Computed values

[r2SCAN on HSE06 geometries] ZB GaAs, Ga-on-As antisite next to an As vacancy, charge +2, spin 1/2, about Cs symmetry, nucleus: As with 4 Ga at 2.39 to 2.47 Å, 3.98 Å from the atom with the most spin, mean of 2 alike (remark: probably depends on the cell's size): ⁷⁵As NQCC = 38.0 MHz, ∫(ρ↑ − ρ↓) dV over the atom's Voronoi cell = 0.014 electrons